According to r2SCAN meta-GGA, LaMgRh₃Si (P-6m2, #187) has a mass per unit volume of 7.92 g cm⁻³, an energy above the convex hull of competing phases of 115 meV per atom, a cohesive energy of 5.20 eV atom⁻¹ and a total DOS at the Fermi energy of 0.56 per eV per atom.